Calculated properties

| Formula | Space group | Method | Remark | Magnetic moment [μB/atom] | measured |
|---|---|---|---|---|---|
| MnSO4 | Cmcm | BEEF-vdW | in its own antiferromagnetic order | 0.00 | - |
| D03 triiron silicide | - | vdW-DF2 | - | 1.26 | saturation moment per atom = 1.2 μB (DO3, extrapolated to 0 K) |
| MoI2 | Cmce | BLYP | it relaxed far from the starting structure | 0.00 | - |
| ytterbium hexaboride | Pm-3m | r2SCAN0 | - | 0.00 | - |
| molybdenum | - | revTPSS | - | 0.00 | - |
| gadolinium hexaboride | Pm-3m | BLYP | in its own antiferromagnetic order | 0.00 | - |
| CoLaGe3 | I4mm | optB88-vdW | - | 0.00 | - |
| monazite europium(III) phosphate | - | DFT (LDA) | - | 1.00 | - |